## In2PSb (C2/m)
PBEsol results
average nearest-neighbor distance at the 3-coordinate In site: 2.730 Å